hydroxylated m-HfO2(001) slab with 7.6 bridge-bonded OH per nm² of surface, C atom (bonded to 2 O and C) of intact adsorbed acetic acid, coverage 0.95 per nm² by r2SCAN ΔSCF on r2SCAN+rVV10 geometries (remark: its lab check passed, but had no case like this; at best metastable, as a reacted form is lower; less sure, as electrons probably drifted into a level that the hole pulls down) → C 1s binding energy (referenced to the vacuum level of the adsorbate-free surface, calibrated to one measured line) 294.62 eV
bare zinc-blende ZnS(110), C atom (bonded to 2 H, O and C) of intact adsorbed EtOH, coverage 0.82 per nm² by HSE06 ΔSCF on r2SCAN+rVV10 geometries (remark: its lab check passed, but had no case like this) → C 1s binding energy (referenced to the vacuum level of the adsorbate-free surface, calibrated to one measured line) 292.08 eV
adsorbate-free Cu(111), C atom (bonded to 3 H and O; one of 4 alike) of intact adsorbed Si(OMe)4, coverage 1.14 per nm² by r2SCAN ΔSCF on r2SCAN+rVV10 geometries (remark: its lab check passed, but had no case like this; the hole is probably overscreened in this small cell) → binding energy of the C 1s photoemission line (zero at the Fermi level, calibrated using one measured line) 286.99 eV
adsorbate-free Al(111), C atom (in C2H6N; bonded to 3 H and N; one of 2 alike) of reacted Sn(NMe2)4 (split into C6H18N3Sn (on Al) and C2H6N (on Al)), coverage 0.91 per nm² by RPBE ΔSCF on r2SCAN+rVV10 geometries (remark: its lab check passed, but had no case like this; other products may be lower) → binding energy of the C 1s photoemission line (zero at the Fermi level, calibrated using one measured line) 285.43 eV
bare hexagonal La2O3(0001) surface, C atom (bonded to 3 F and C; one of 2 alike) of intact adsorbed hexafluoroacetylacetone (enol), coverage 0.83 per nm² by HSE06 ΔSCF on r2SCAN+rVV10 geometries (remark: its lab check passed, but had no case like this; a little less sure, as it converged slowly) → C 1s binding energy (referenced to the vacuum level of the adsorbate-free surface, calibrated to one measured line) 297.02 eV
Si(100)-(2×1), with one H on each dimer atom, C atom (in C5H5; bonded to H and 2 C; one of 4 alike) of the adsorbed product of the step Si-H* + CoCp2 → Si-C5H5* + CoH(C5H5), coverage 0.85 per nm² by HSE06 ΔSCF on r2SCAN+rVV10 geometries (remark: the product may have lower forms) → C 1s binding energy (referenced to the vacuum level of the adsorbate-free surface, calibrated to one measured line) 288.79 eV
clean α-Al2O3(0001), C atom (bonded to 3 H and N) of intact adsorbed HNEtMe, coverage 0.73 per nm² by HSE06 ΔSCF on r2SCAN+rVV10 geometries → C 1s binding energy (referenced to the vacuum level of the adsorbate-free surface, calibrated to one measured line) 291.54 eV
adsorbate-free Co(0001), C atom (bonded to 2 H, C and Ga; C-C 1.53 Å, C-Ga 2.05 Å; one of 2 alike) of intact adsorbed GaEt3, coverage 1.19 per nm² by r2SCAN ΔSCF on r2SCAN+rVV10 geometries (remark: its lab check passed, but had no case like this; at best metastable, as a reacted form is lower) → binding energy of the C 1s photoemission line (zero at the Fermi level, calibrated using one measured line) 283.13 eV